We ran PBE on a nanosheet of molybdenum(IV) selenide and found that its unit-cell parameter a is 3.320 angstrom, its mean nearest-neighbour distance is 2.543 angstrom, its z_max − z_min of the atomic positions is 3.342 angstrom and its mean separation ⟨d⟩ between selenium and its 3 closest neighbors is 2.543 angstrom.
We ran r2SCAN on carborundum in P-6m2, No. 187 and found that its unit-cell parameter a is 3.070 angstrom, its cell parameter along the c axis is 5.358 angstrom, its volumetric mass density is 3.045 g/cc, its mean nearest-neighbour distance is 1.768 angstrom and its mean separation ⟨d⟩ between carbon and its 4 closest neighbors is 1.831 angstrom. When SiC (phase not stated) is measured, the density is 3.2 g/cm³ (fibre).
When W3MoSe4Te4 in Pm, No. 6 is calculated with r2SCAN+rVV10, the unit-cell parameter a is 6.098 angstrom, the unit-cell edge length b is 3.382 angstrom and the cell parameter along the c axis is 14.34 angstrom.
When Nb4WCN4 in P3m1, No. 156 is calculated with PBEsol, the unit-cell parameter a is 2.934 angstrom and the cell parameter along the c axis is 14.26 angstrom.